First-principles data

Calculations on O_i near the Al2O3/GaAs(001) interface with Ga termination (0.7 Å into the GaAs from interface 2, the lower cation-terminated (001) face of GaAs against Al2O3, bonded to 4 Al at charge 0, bonded to 2 Al at charge -2, Fermi level at the VBM of GaAs, against O2 molecules) with HSE (remark: one site in one model; its depth differs with its charge; not checked against measurements) yield a formation energy (charge -2) of -0.01 eV. With RPBE//rev-vdW-DF2, we obtain for cyclo[C(CHCH2)CHCHCHCH] adsorbed on Ni-terminated δ-Ni2Si(100) (axes b < a < c) precovered with 15.3 Si per nm² (1.05 nm² cell) (remark: the same calculation in rev-vdW-DF2 missed its lab check on clean surfaces) a formation energy (against CH4(g) and H2(g)) of 9.11 eV and a change in adsorption energy from the clean surface (positive if weaker) of 0.81 eV. With optB88-vdW//rev-vdW-DF2, we obtain for Al(CH3)2 adsorbed on an aluminum-terminated RuAl(100) slab precovered with 14.9 fluorine atoms per nm² (lateral cell area: 1.07 nm²) (remark: the same calculation in rev-vdW-DF2 missed its lab check on clean surfaces; the surface itself rearranges) a formation energy (against Al(s), CH4(g) and H2(g)) of -1.29 eV. Calculations on low-density a-InGaZnO4 (5.24 g/cm³) with interstitial O (at a site where it rests at charge 0 as a peroxide ion, with O bonded to Ga at 1.93 Å, Zn at 2.25 Å, In at 2.48 Å, and O bonded to Zn at 2.11 Å, In at 2.15 Å, Zn at 2.38 Å, Fermi level at the conduction band minimum, against ½O2) with HISS (remark: a learned potential made the glass; not checked against measurements, and a related check on crystals missed; one site in one model; includes a lasting rearrangement of the glass) yield a formation energy (charge -2) of -2.70 eV. With HISS, we obtain for an O vacancy near the interface of amorphous HfO2 on single-layer WS2 (2.2 Å inside amorphous HfO2 from interface 2, site coordinated by 3 Hf, Fermi level at the valence band maximum of single-layer WS2, relative to O2 molecules) (remark: one site in one model; a lower structure may be missing; not checked against measurements) a formation energy (charge +2) of -0.10 eV. Calculations on Co/Si-terminated CoSi2(110) with adsorbed CH3CH(CH3)NC(C)NCH(CH3)CH3 with rev-vdW-DF2 (remark: this method missed its lab check) yield a formation energy (against CH4(g), NH3(g) and H2(g)) of 6.08 eV. Calculations on RhCl adsorbed on Al/Rh-terminated RhAl(110) precovered with 4.0 Cl per nm² (1.01 nm² cell) with RPBE//rev-vdW-DF2 (remark: the same calculation in rev-vdW-DF2 missed its lab check on clean surfaces) yield a formation energy (against Rh(s), HCl(g) and H2(g)) of 0.22 eV and a change in adsorption energy from the clean surface (positive if weaker) of 0.19 eV. Calculations on cyclo[CCHCHCHCHCH] adsorbed on Si-terminated tetragonal WSi2(112) precovered with 14.5 Si per nm² (lateral cell area: 1.24 nm²) with rev-vdW-DF2 (remark: this method missed its lab check on clean surfaces; the surface itself rearranges; the layer rearranges into a lower form than its reference; the search may have missed a lower arrangement of the layer) yield a formation energy (against CH4(g) and H2(g)) of 5.56 eV and a change in adsorption energy from the clean surface (positive if weaker) of -0.08 eV. With HSE, we obtain for near-interfacial C_i defect in an a-HfO2/a-InGaZn4O7 stack (4.5 Å into the amorphous InGaZn4O7 from interface 2, bonded to 3 O at charge +4, bonded to 1 Ga + 2 O at charge +2, Fermi level at the VBM of amorphous InGaZn4O7, against graphite) (remark: one site in one model; includes a wider rearrangement of the stack; the defect moves or rebonds away from this site; not converged with the cell's size; not checked against measurements) a formation energy (charge +3) of -5.62 eV. With r²SCAN+rVV10//rev-vdW-DF2, we obtain for adsorbed SiHI2 on CoSi(100) (mixed Co/Si termination, I precoverage 5.1 nm⁻²) (lateral cell area: 1.17 nm²) (remark: the same calculation in rev-vdW-DF2 missed its lab check on clean surfaces; the layer rearranges into a higher form than its reference, and a lower one may exist; the search may have missed a lower arrangement of the layer; the slab's lower magnetic state isn't used) a formation energy (against HI(g), SiH4(g) and H2(g)) of -1.42 eV and a change in adsorption energy from the clean surface (positive if weaker) of 2.71 eV. With r²SCAN+rVV10//rev-vdW-DF2, we obtain for SiH3SiHSiH3 adsorbed on a silicon-terminated NbSi2(10-12) slab precovered with 6.5 bromine atoms per nm² (lateral cell area: 1.53 nm²) (remark: the same calculation in rev-vdW-DF2 missed its lab check on clean surfaces; the surface itself rearranges; the layer rearranges into a higher form than its reference, and a lower one may exist; an adsorbed state may be short-lived) a formation energy (against SiH4(g) and H2(g)) of 0.13 eV and a change in adsorption energy from the clean surface (positive if weaker) of 1.84 eV. Calculations on CHC(O)CCHCO adsorbed on the Ir (100) facet with rev-vdW-DF2 (remark: this method missed its lab check) yield a formation energy (against CH4(g), H2O(g) and H2(g)) of 5.23 eV.